According to r²SCAN, Sr2PdAg3In4 (P-4m2) has a spectral extent of optical hyperbolicity of 0.00 eV and a mean imaginary dielectric constant ε₂ due to interband transitions at wavelengths of 800 to 2500 nm of 38.
At the r²SCAN level, tetragonal TiNbPdAl (P4mm, No. 99) shows a real part ε1 of the complex permittivity for 633 nm light of -2.6 and an imaginary part of the dielectric constant at a wavelength of 633 nm of 24.
At the r²SCAN level, tetragonal ordered RuSn₀.₅Ge₀.₅ (P4/mmm, No. 123) shows an E_f of -0.11 eV per atom.
According to r²SCAN, tetragonal Sc₃Mg (P4/mmm, No. 123) has a ρλ figure of merit along the worst transport axis of 26.1 ×10⁻¹⁶ Ω m² and a transport spin polarisation of -37 %.
At the r²SCAN level, orthorhombic Sr₂Pd₂Ge₃ (Cmcm, No. 63) shows an ε2 at 3 eV excluding the intraband (Drude) term of 12 and an ε2 at 5 eV excluding the intraband (Drude) term of 6.3.
According to r2SCAN+rVV10 shifted to the HSE06 gap, C2H6ClN3OS (P21/c) has a threshold energy for direct absorption of 1 per micrometer of 4.90 eV, a calculated excess of the optical onset over the energy gap of 0.10 eV, a threshold energy for direct absorption of 10 per micrometer of 5.12 eV, a direct absorption coefficient at 589 nm of 0.00 per μm and an ideal PCE at 0.5 μm absorber thickness (direct transitions only) of 0.0 %.
At the r²SCAN level, tetragonal YMgAl₂ (P4/mmm, No. 123) shows a bulk modulus K of 67 GPa.
At the r2SCAN+rVV10 level, monoclinic SrCa₂LaSe₄ (P2/m, No. 10) (remark: metallic, and in good metals electrons carry most of the heat) shows a B/G of 1.61, a longitudinal sound velocity vL of 4.68 km/s, a shear-wave speed cs of 2.73 km/s, a vm of 3.03 km/s, a Debye temperature θD of 299 K and a lower limit of lattice thermal conductivity of 0.62 W/mK.
At the r²SCAN level, rhombohedral CaY₂Au₄In (R3̄m, No. 166) shows a volume-specific absorption cross-section σ_abs/V of a small sphere in H₂O (400–700 nm) of 24 μm²/μm³ and a volume-specific absorption cross-section σ_abs/V of a small sphere in H₂O (700–1350 nm) of 4.6 μm²/μm³.
According to r²SCAN, tetragonal Pd₅AgSe (P4/mmm, No. 123) has a calculated band-gap energy of 0.00 eV.
According to r²SCAN, orthorhombic YbFe₅P₃ (Pnma, No. 62) has an occupation n_5d per Yb atom of 2.5, an occupation n_4f per Yb atom of 13.6, a barycentre of the filled part of the Yb 4f band referenced to the Fermi energy of -0.48 eV, an occupation n_3d per Fe atom of 6.7, a barycentre of the filled part of the Fe 3d band referenced to the Fermi energy of -3.00 eV and an occupation n_3p per P atom of 3.9.
According to r²SCAN, monoclinic Mg₈Ag₂In (C2/m, No. 12) has an ε2 at 0.5 eV excluding the intraband (Drude) term of 140, an ε2 at 0.75 eV excluding the intraband (Drude) term of 83, an ε2 at 1 eV excluding the intraband (Drude) term of 53, an ε2 at 1.25 eV excluding the intraband (Drude) term of 39, an ε2 at 1.5 eV excluding the intraband (Drude) term of 27 and an ε2 at 2 eV excluding the intraband (Drude) term of 15.
According to r²SCAN, hexagonal Mg₆NiIn₂ (P6̄2m, No. 189) has a G of 24.6 GPa, a Young modulus of 63.3 GPa, a negative ratio of transverse to axial strain of 0.29, a density of 3.89 g/cc, a bulk modulus B of 48.6 GPa and a universal anisotropy factor AU of 0.34.
According to r²SCAN, MgPd14Ga (P4/mmm) has an occupation n_4d per Pd atom of 9.3, a barycentre of the filled part of the Pd 4d band referenced to the Fermi energy of -2.55 eV, an occupation n_4s per Ga atom of 1.2, a barycentre of the filled part of the Ga 4s band referenced to the Fermi energy of -6.98 eV, an occupation n_4p per Ga atom of 2.0 and a barycentre of the filled part of the Ga 4p band referenced to the Fermi energy of -3.91 eV.
According to r²SCAN, orthorhombic SrPdO₃ (C222₁, No. 20) has a shortest Pd–O bond length of 1.97 angstrom and a shortest Sr–O bond length of 2.40 angstrom.
At the r2SCAN+U level, triclinic RaFe₂(PO₄)₂ (P1̄, No. 2) shows an average electron effective mass of 14.00 m_0.